monoclinic HfO2 (P21/c), vanadium (V, which isn't a vacancy) on Hf's site by r²SCAN => V local moment for q = -2 (PAW sphere) 2.57 μB
lead zirconate titanate 50/50 (R3m), Zr-site vanadium by r²SCAN => V local moment for q = -2 (PAW sphere) 2.31 μB
wurtzite aluminium nitride (P63mc), Al-site vanadium by r²SCAN => V local moment for q = -1 (PAW sphere) 2.37 μB
ZrO2 (Pca21), vanadium (V, which isn't a vacancy) on Zr's site by r²SCAN => V local moment for q = -2 (PAW sphere) 2.52 μB
alpha-beryllium monoxide, Be-site vanadium by r²SCAN => V local moment for q = -3 (PAW sphere) 2.80 μB